Simulation summary

thermal ALD of Ir on Ir(100) using Ir(EtCp)(CHD) and H2O, doses: 10 Pa for 2 s then 100 Pa for 10 s, with 5 s purges, chd: 1,3-cyclohexadiene
functional: a mean-field microkinetic model on r2SCAN+rVV10//rev-vdW-DF2 (worse than guessing on published processes)
remark: this model missed its lab check; the model has no sink for the precursor's carbon, so any that stays limits growth; no sign that the precursor is stable
upper temperature limit of the ALD window (scanned from 50 to 400 °C): 400 °C